DFT results

the aqueous cleavage of the In-O bond of InF2(H2O)-OIn(OH)2(H2O) (a cluster model of In2O3) by HCl, 3 further explicit waters, etchant at 1 mol/L, its parts already together, a path on which the metal first binds the new group | B3LYP-D4/C-PCM (remark: this method missed its lab check; the metal has fewer neighbors than in many solids, so may react far more easily than its film; the metal may hold too few waters; ωB97M-V's barriers on metals are below measured ones; forms with a further bridge, which can be much lower, were left out) | increase in Gibbs energy at 25 °C across the pair of points setting the barrier in ωB97M-V 45.5 kJ/mol
wet-chemical Ge-H bond oxidation by aqueous H₂O₂ in a Ge(SiH₃)₃-H cluster representing SiGe, concerted oxidation with 3 additional explicit waters, etchant concentration 1 mol L⁻¹ | B3LYP-D4/C-PCM (remark: this method missed its lab check; B3LYP-D4 and ωB97M-V disagree, so the saddle may be misplaced; ωB97M-V's barriers for Ge and SiGe are far above those from measured etch rates) | increase in Gibbs energy at 25 °C across the pair of points setting the barrier in ωB97M-V 116.0 kJ/mol